Calculated properties

| crystal | symmetry | system | method | remark | result |
|---|---|---|---|---|---|
| α-La2W2O9 | - | Hf_La defect (site 2 of 2), 1 out of 4 | DFT (PBEsol) | - | net spin moment of the cell 1 μB |
| MoTe2 | - | sheet | HSE12 | - | ionization potential 5.39 eV |
| AuCuF6 | C2 | - | DFT (r2SCAN) | - | volume 12.3 Å³/atom |
| InSn3 | - | thin (0001)-oriented layer, ~11 Å thick | HSE12s+SOC | - | computed band gap 0.00 eV |
| MgHgZn2Te3Se | Cm | - | PET-OMat-S+D3(BJ) (machine-learned potential) | - | transverse speed of sound in a polycrystal 1.729 km/s; elastic Debye temperature 187.0 K |
| Ruddlesden-Popper Ba2SnO4 | I4/mmm | Ge substituting for O (next to 1 Sn), 1 in 20 | PBEsol+D3(BJ) | - | net spin moment of the cell 2 μB; largest spin moment on one atom 1.334 μB |
| cubic VAl12 | Im-3 | Ga_Al defect, 1 out of 24 | r2SCAN-L | doubtful: it includes the strain energy of another functional's geometry | substitution energy 0.11 eV |
| (001)-oriented orthorhombic ZrPtGe surface | Pnma | 11.5 Å thin film | DFT (LDA) | - | work function 4.27 eV |
| La2RhAl4Ge2 | I4/mmm | - | r2SCAN+SOC | doubtful: it includes the strain energy of another functional's geometry | formation energy -0.83 eV/atom |
| Mn2ZnGa | P4/mmm | Sn substituting for Ga, 1 in 8 | BEEF-vdW | - | density of states within about 0.4 eV of the Fermi level 0.627 states/eV per atom; spin polarisation near the Fermi level -40.52 %; net spin moment of the cell 45.56 μB; largest spin moment on one atom 2.915 μB |
| (100)-oriented tetragonal Ni7Al surface | I4/mmm | 8.7 Å thin film | DFT (r2SCAN) | - | surface energy 2.51 J/m2 |
| cubic CoCu2 | Fm-3m | - | DFT (PBEsol) | - | lattice constant a 5.434 Å; density 7.702 g/cm³; mean distance to the nearest neighbour 2.353 Å; shortest distance between two atoms 2.353 Å |